Computed values

According to HSE06 on r2SCAN geometries, a Zn atom (bonded to 5 O; to 4 O without the defect; 2.85 Å from the defect) at interstitial H (charge -1; as a hydroxyl; nearest metals Ga at 2.4 Å, Ga at 2.5 Å, Zn at 2.5 Å, Ga at 2.6 Å and In at 2.7 Å) in amorphous InGaZnO4 cooled from the melt at 3 K/ps (remark: such values missed their lab check; a learned potential made the glass; metals trap two of the electrons, and in HSE06 such forms are almost never as stable as charge +1; includes a lasting rearrangement of the glass) has a C_Q(⁶⁷Zn) of 22.2 MHz.
According to HSE06 on r2SCAN geometries, a Zn atom (bonded to 4 O; 2.50 Å from the defect) at interstitial H (charge -1; as a hydroxyl; nearest metals In at 2.2 Å, Zn at 2.4 Å, Zn at 2.5 Å, In at 2.5 Å and In at 2.9 Å) in amorphous phase of In-Ga-Zn-O with 5:1:6 cation stoichiometry (remark: such values missed their lab check; a learned potential made the glass; metals trap two of the electrons, and in HSE06 such forms are almost never as stable as charge +1; includes a lasting rearrangement of the glass) has a C_Q(⁶⁷Zn) of 18.8 MHz.
At the DFT (r2SCAN) level, a Zn atom (bonded to 4 O; 2.65 Å from the defect) at interstitial H (charge -1; as a hydroxyl; nearest metals Ga at 2.5 Å, Zn at 2.7 Å, In at 2.8 Å, Ga at 3.4 Å and Zn at 3.6 Å) in amorphous phase of In-Ga-Zn-O with 1:1:4 cation stoichiometry (remark: such values missed their lab check; a learned potential made the glass; metals trap two of the electrons, and in HSE06 such forms are almost never as stable as charge +1; includes a lasting rearrangement of the glass) shows a C_Q(⁶⁷Zn) of 31.2 MHz and an asymmetry η_Q of the quadrupole coupling tensor of 0.78.
According to DFT (r2SCAN), a Zn atom (bonded to 4 O; 3.78 Å from the defect) at an O vacancy (charge 0; the missing O was bonded to 2 Ga and 1 Zn; nearest metals Ga at 1.4 Å, Ga at 1.7 Å, Zn at 2.0 Å, Zn at 3.0 Å and In at 3.2 Å) in amorphous In-Ga-Zn oxide (In:Ga:Zn = 2:1:2) (remark: such values missed their lab check; a learned potential made the glass) has a C_Q(⁶⁷Zn) of 15.9 MHz and an asymmetry η_Q of the quadrupole coupling tensor of 0.56.
According to HSE06 on r2SCAN geometries, a Zn atom (bonded to 5 O at 1.88 to 2.45 Å) in amorphous In-Ga-Zn oxide (In:Ga:Zn = 3:1:2) (defect-free, quenched sample 4) (remark: such values missed their lab check; a learned potential made the glass) has a C_Q(⁶⁷Zn) of -23.5 MHz.
At the LAK on r2SCAN geometries level, a Zn atom (bonded to 4 O; to 5 O without the defect; 3.96 Å from the defect) at an O vacancy (charge 0; the missing O was bonded to 2 In and 1 Ga; nearest metals In at 1.7 Å, In at 1.8 Å, Ga at 2.2 Å, In at 3.6 Å and Zn at 3.8 Å) in amorphous phase of In-Ga-Zn-O with 10:1:1 cation stoichiometry (remark: such values missed their lab check; a learned potential made the glass; it may ionize in a larger cell) shows a C_Q(⁶⁷Zn) of 31.8 MHz.
According to LAK on r2SCAN geometries, a Zn atom (bonded to 4 O; 3.16 Å from the defect) at an O vacancy holding one H (charge +1; as H on metal; the missing O was bonded to 1 In and 3 Zn; nearest metals Zn at 1.9 Å, In at 2.1 Å, Zn at 2.3 Å, Zn at 2.8 Å and Zn at 3.2 Å) in amorphous In-Zn oxide (In:Zn = 1:3) (remark: such values missed their lab check; a learned potential made the glass; the sign means little, as η is near 1) has a C_Q(⁶⁷Zn) of 22.5 MHz.
At the HSE06 on r2SCAN geometries level, a Zn atom (bonded to 5 O; 3.98 Å from the defect) at an O vacancy holding two H (charge +2; as one H on metal and a hydroxyl; the missing O was bonded to 3 In and 1 Zn; nearest metals In at 2.0 Å, In at 2.5 Å, In at 2.6 Å, Zn at 2.6 Å and In at 3.6 Å) in amorphous phase of In-Ga-Zn-O with 5:1:3 cation stoichiometry (remark: such values missed their lab check; a learned potential made the glass) shows a C_Q(⁶⁷Zn) of 13.7 MHz.